Calculated properties

Q: What does r²SCAN give for Zn4RhNi2 (space group I4/mmm, no. 139)?
A: The shear modulus G is 56.8 GPa, the Young's modulus E is 151 GPa, the Poisson ratio is 0.33, the mass density is 8.41 g/cc, the modulus of hydrostatic compression is 146 GPa and the universal anisotropy is 2.6.

Task: estimate the r²SCAN result for GaNiSc4 (space group C2/c, no. 15).
Answer: principal component of the electric field gradient at the nickel site -2.26 ×10²¹ V/m², EFG asymmetry (Ni) 0.51, Ni quadrupolar coupling constant CQ (absolute value) 8.85 MHz, highest nuclear quadrupole resonance frequency of nickel 4.61 MHz, principal component of the electric field gradient at the gallium site 7.48 ×10²¹ V/m² and EFG asymmetry (Ga) 0.46

Q: What does r²SCAN+rVV10 give for AuSrAs (space group P-6m2, no. 187)?
A: The shortest Au–As bond length is 2.58 Å, the shortest Sr–As bond length is 3.31 Å and the shortest Sr–Au bond length is 3.32 Å.

Task: estimate the r²SCAN+rVV10 shifted to the HSE06 gap result for SnAgCsCl6 (space group P312, no. 149).
Answer: n(0) 1.68, high-frequency dielectric constant 2.83, real refractive index (589 nm) 1.71, double refraction at long wavelengths 0.014, birefringence at 589 nm 0.017 and V-number 34

Q: What does r²SCAN+rVV10 give for EuSr2Se3 (space group P-3m1, no. 164)?
A: The number of electrons in occupied 5d states per Eu atom is 1.4, the number of electrons in occupied 4f states per Eu atom is 6.9, the europium 4f band centre (filled states only, Fermi level at zero) is -0.17 eV, the number of electrons in occupied 4p states per Se atom is 5.1 and the selenium 4p band centre (filled states only, Fermi level at zero) is -3.56 eV.

Task: estimate the r²SCAN+U result for W3NbNa2K2O12 (space group Pmm2, no. 25).
Answer: enthalpy of formation -2.37 eV atom⁻¹

Task: estimate the r²SCAN+rVV10 result for SrAt2 (space group P-3m1, no. 164).
Answer: enthalpy of formation -1.67 eV atom⁻¹

Q: What does r²SCAN+rVV10 give for zinc-blende InP?
A: The shear modulus G is 33.9 GPa, the Young's modulus E is 87.7 GPa, the Poisson ratio is 0.29, the mass density is 4.75 g/cc, the modulus of hydrostatic compression is 70.7 GPa and the universal anisotropy is 0.70.
Measurements on InP (F-43m) find a shear modulus of 34 GPa, a Young's modulus of 95 GPa (polycrystal), a Poisson's ratio of 0.36, a density of 4.791 g/cm³ (300 K) and a bulk modulus of 72.3 GPa (zincblende).

Q: What does r²SCAN give for Cu3Nb(PO4)4 (space group Pm)?
A: The magnetic moment is 0.00 μB per atom.

Task: estimate the r²SCAN+rVV10 result for Re2SCl12 (space group P21/m).
Answer: antiferromagnetic ordering temperature 13 K, magnetic transition temperature from mean-field theory (MFT) 229 K, Curie-Weiss temperature θCW -246 K, total magnon bandwidth W_mag 21 meV, maximum magnon velocity 8.8 km/s and minimum spin-wave velocity 6.7 km/s

Q: What does r²SCAN give for CuVTi2N (space group P4/mmm, no. 123)?
A: The abs. cross section per particle volume (small sphere in water, 400–700 nm) is 14 μm²/μm³ and the abs. cross section per particle volume (small sphere in water, 700–1350 nm) is 4.0 μm²/μm³.

Q: What does r²SCAN+rVV10 give for PaIn3Y3Se8 (space group R-3m, no. 166)?
A: The electron effective mass for density of states calculations is 6.1 mₑ, the effective density of states in the conduction band at room temperature is 3.8e+20 per cm³, the energy distance to the next-lowest conduction band with the same spin orientation is 0.01 eV, the density of states effective mass of holes is 15 mₑ, the effective density of states at the valence band edge at room temperature is 1.5e+21 per cm³ and the E(VB) − E(VB−1) in the spin channel of the valence-band maximum is 0.21 eV.

Q: What does r²SCAN give for Al16Pt3Sc4 (space group P4/mmm, no. 123)?
A: The abs. cross section per particle volume (small sphere in water, 400–700 nm) is 12 μm²/μm³ and the abs. cross section per particle volume (small sphere in water, 700–1350 nm) is 3.7 μm²/μm³.

Q: What does r²SCAN give for CrMoAs3 (space group C2/m, no. 12)?
A: The nearest-neighbour As–As distance is 2.44 Å, the shortest Cr–As bond length is 2.48 Å and the shortest Mo–As bond length is 2.52 Å.

Task: estimate the r²SCAN+rVV10 result for NbTaSe4 (space group P-6m2, no. 187).
Answer: plasma frequency ωp 1.78 eV, RMS Fermi velocity 3.03 ×10⁵ m/s, ρ0λ product 50.7 ×10⁻¹⁶ Ω m², lowest Drude plasma frequency 1.26 eV, ħω_p (max) 1.99 eV and product of bulk resistivity and mean free path (ρ0λ) along the optimal axis 39.5 ×10⁻¹⁶ Ω m²

Q: What does r²SCAN give for W2V2Nb3 (space group C2/m, no. 12)?
A: The shortest V–W bond length is 2.66 Å, the shortest Nb–V bond length is 2.74 Å and the shortest Nb–W bond length is 2.77 Å.

Task: estimate the r²SCAN result for AlGa2Ca (space group Cmcm, no. 63).
Answer: absorptive part of the interband relative permittivity at 0.5 eV 32, absorptive part of the interband relative permittivity at 0.75 eV 54, absorptive part of the interband relative permittivity at 1 eV 46, absorptive part of the interband relative permittivity at 1.25 eV 33, absorptive part of the interband relative permittivity at 1.5 eV 29 and absorptive part of the interband relative permittivity at 2 eV 25

Q: What does r²SCAN give for Pd3Ca2 (space group Immm, no. 71)?
A: The compression modulus is 79 GPa.

Q: What does r²SCAN+rVV10 give for SbTeSe3 (space group P21/m)?
A: The mass density is 5.42 g/cc.

Task: estimate the r²SCAN result for SnHfCa2N4 (space group P2/m, no. 10).
Answer: number of electrons in occupied 5d states per Hf atom 1.9, normalized first moment of the occupied Hf 5d projected density of states about the VBM -2.85 eV, number of electrons in occupied 5s states per Sn atom 1.0, normalized first moment of the occupied Sn 5s projected density of states about the VBM -8.00 eV, number of electrons in occupied 5p states per Sn atom 1.2 and normalized first moment of the occupied Sn 5p projected density of states about the VBM -3.63 eV

Task: estimate the r²SCAN result for Ga2TaHf2 (space group P4/mbm, no. 127).
Answer: average Bader volume of Hf 15.2 Å³, average Bader volume of Ta 21.4 Å³ and average Bader volume of Ga 19.6 Å³

Task: estimate the r²SCAN result for LaBaON (space group Pmc2_1, no. 26).
Answer: me*[100] 0.47 mₑ, me* along b 0.51 mₑ and electron effective mass along the c axis 0.53 mₑ

Task: estimate the r²SCAN result for Zr5SbP2 (space group I4/mcm, no. 140).
Answer: DOS at the Fermi level 0.45 per eV per atom

Task: estimate the r²SCAN result for Cu10YBa (space group Pmmm, no. 47).
Answer: unscreened intraband plasma energy 4.67 eV, lowest principal unscreened plasma frequency 3.59 eV, lowest plasmon energy ħω_pl 10.09 eV, −Re(ε)/Im(ε) at a wavelength of 633 nm 0.74, αs (opaque sample) 31 % and luminous transmittance T_lum for a 10 nm thin film 40 %

Q: What does r²SCAN give for CoMgGe (space group P4/nmm, no. 129)?
A: The intensity reflection coefficient at 450 nm is 39 %, the intensity reflection coefficient at 550 nm is 43 %, the intensity reflection coefficient at 633 nm is 46 % and the intensity reflection coefficient at 650 nm is 49 %.

Task: estimate the r²SCAN result for Rh6IrGa (space group P4/mmm).
Answer: enthalpy of formation -0.18 eV atom⁻¹

Task: estimate the r²SCAN result for RaB4S7 (space group Pmn2_1, no. 31).
Answer: enthalpy of formation -0.85 eV atom⁻¹

Task: estimate the r²SCAN result for LaRu2Ge2 (space group I4/mmm).
Answer: lightness (L*) 73, a* value 4, CIELAB b* (+ yellow, − blue) 4 and C*ab 6

Q: What does r²SCAN give for Ni6CuAl (space group P4/mmm)?
A: The shear modulus G is 89.2 GPa, the Young's modulus E is 233 GPa, the Poisson ratio is 0.31, the mass density is 8.47 g/cc, the modulus of hydrostatic compression is 203 GPa and the universal anisotropy is 1.4.

Task: estimate the r²SCAN+rVV10 result for TlPbTeI (space group R3m).
Answer: principal component of the electric field gradient at the thallium site -5.05 ×10²¹ V/m², EFG asymmetry (Tl) 0.00, principal component of the electric field gradient at the lead site 3.07 ×10²¹ V/m², EFG asymmetry (Pb) 0.00, principal component of the electric field gradient at the tellurium site -5.22 ×10²¹ V/m² and EFG asymmetry (Te) 0.00

Task: estimate the r²SCAN result for IrCoSi (space group Pnma, no. 62).
Answer: shortest Co–Si bond length 2.39 Å and shortest Ir–Si bond length 2.41 Å

Q: What does r²SCAN give for SnGa3Sc4 (space group Pmm2, no. 25)?
A: The elastic stiffness constant C11 is 140 GPa, the elastic stiffness constant C12 is 62.8 GPa, the elastic stiffness constant C13 is 41.1 GPa, the elastic stiffness constant C22 is 123 GPa, the elastic stiffness constant C23 is 44.0 GPa and the elastic stiffness constant C33 is 175 GPa.